Calculated properties

orthorhombic In2SeTe [Pmn2_1, #31], free-standing 2D crystal, 2 ML by HSEsol => ionization potential 5.78 eV
(10-10) trigonal potassium hexafluorogermanate surface, thickness t = 19.5 Å by HSE06@PBE => ionization potential 9.22 eV
(010) monoclinic Na6Sn2Zn surface [C2/m, #12], thickness t = 5.5 Å by r2SCAN meta-GGA => ionization potential 2.27 eV
AsPSi2, free-standing 2D crystal by PBE0@PBE (remark: doubtful) => ionization potential 6.34 eV
GeSb2Se4, neutral Se vacancy (site 2 of 4) in a sheet, 28-atom cell by DFT-LDA (remark: doubtful) => ionization potential 5.05 eV
(100) monoclinic GeSiSn surface [C2/m, #12], film thickness: 12.4 Å, termination: H by HSE06 hybrid DFT => ionization potential 4.75 eV
(11-20) rhombohedral B2NP surface [R3m, #160], thickness t = 8.7 Å by DFT (PBEsol) => ionization potential 4.81 eV
4H-lead iodide, free-standing 2D crystal, 1-layer-thick film by PBE0@PBE => ionization potential 7.24 eV
(11-20) rhombohedral AsIn2P surface [R3m, #160], thickness t = 8.5 Å by DFT (PBEsol) => ionization potential 5.08 eV
trigonal GaInS2 [P3m1, #156], free-standing 2D crystal, 3 ML by r²SCAN+D3(BJ) (remark: doubtful) => ionization potential 5.96 eV
KO4Cl, (001) film, about 7 Å thick, with Se for the outermost O by DFT (PBE) => ionization potential 5.70 eV
zinc-blende SiGe [F-43m], (110) surface, 7.9 Å film, hydrogen-capped by SCAN => ionization potential 4.83 eV
rhombohedral PPbTe3 [R-3, #148], free-standing 2D crystal, 1-layer-thick film by r²SCAN+rVV10 => ionization potential 5.35 eV
(010) orthorhombic zirconium germanate surface [Cmmm, #65], thickness t = 13.4 Å by HSE06@PBE => ionization potential 8.72 eV
In2PSb [P3m1], (11-20) surface, 8.7 Å film by DFT (PBEsol) => ionization potential 4.97 eV
CdGeAs2, (110) film, about 8 Å thick (on the ordered crystal's own axes), with Bi for the outermost As by r2SCAN meta-GGA => ionization potential 4.59 eV